Computed values

Sn segregated at the fcc Rh Σ5 (210)[001] symmetric tilt GB, 1.24 solute atoms per nm² by RPBE (remark: the same calculation in r2SCAN missed its lab check) => most negative segregation energy among the sites, from the most stable site in bulk Rh (negative = attractive) -0.59 eV